SnGeTe3 [P-31m] by r²SCAN+rVV10 => density of states within about 0.4 eV of the Fermi energy 0.320 states/eV per atom
Fe4Ni [R-3m], (10-11) surface, 6.3 Å film by r²SCAN+rVV10 => calculated band gap Eg 0.00 eV